Calculated properties

Ti₅Ni₅Ge₆ (titanium nickel germanide) [Pm], neutral Ge antisite on the Ni site (Ge_Ni) (site 2 of 4), 32-atom supercell; DFT-r2SCAN; near-Fermi-level density of states (DOS, window half-width ≈ 0.4 eV): 0.564 states/eV per atom
intermetallic BaNi₂Ga₂ [I4/mmm]; r2SCAN+rVV10; near-Fermi-level density of states (DOS, window half-width ≈ 0.2 eV): 0.611 states/eV per atom
wolframite-type TaScO₄ [P2/c]; SevenNet-0 (machine-learned potential); average volume per atom: 12.0 A^3/atom
TiNiGe (titanium nickel germanide) [P4/nmm], neutral Ni vacancy (V_Ni), 24-atom cell, μ_i = μ_i(pure element); DFT-r2SCAN; E_form: 1.35 eV
Cu₂PtC₆N₈H₆ [P-3m1], neutral C antisite on the Cu site (C_Cu), 69-atom supercell; HISS; calculated widest DOS gap near the Fermi level E_F: 4.040 eV; calculated occupied-unoccupied gap: 4.040 eV; cell spin magnetic moment: 1 μB; maximum atom-resolved spin moment: 0.672 μB
intermetallic Co₄PdAl₅ [P4/mmm]; MACE-MPA-0 (machine-learned potential) (remark: without LO-TO splitting); top zone-centre optical mode: 363 cm^-1
CsSc₃Cu₂Te₆ (cesium scandium copper telluride) [C2/m], neutral Sc antisite on the Te site (Sc_Te) (next to 3 Cu and 2 Sc), 36-atom supercell; DFT-r2SCAN; mean outward NN displacement Δr around the defect: -0.042 Å; maximum change in position of a host atom: 0.505 Å
B2 ScZn [Pm-3m]; OFR2; near-Fermi-level density of states (DOS, window half-width ≈ 0.2 eV): 0.846 states/eV per atom; ⟨v_F⟩: 3.907 10⁵ m/s
LiMnSb [P4/nmm], neutral Mn-on-Sb antisite, 24-atom cell; r2SCAN+rVV10 (remark: doubtful: the moment doesn't fit the electron count, so bands are partly filled on this k-mesh); cell spin magnetic moment: 4.222 μB; maximum atom-resolved spin moment: 4.332 μB
Li₂MgSiS₄ [I-42m]; DFT-PBEsol; formation enthalpy: -1.17 eV per atom
Sc₈Si₃Te₄Se [R-3m], substitutional W impurity at the Sc site (W_Sc) (next to 3 Si and 3 Te), 1 of 16 replaced; DFT-r2SCAN; near-Fermi-level density of states (DOS, window half-width ≈ 0.4 eV): 0.386 states/eV per atom
intermetallic Ca₂MgAl₃ [R-3m]; r2SCAN+D3(BJ)-ATM; near-Fermi-level density of states (DOS, window half-width ≈ 0.4 eV): 0.491 states/eV per atom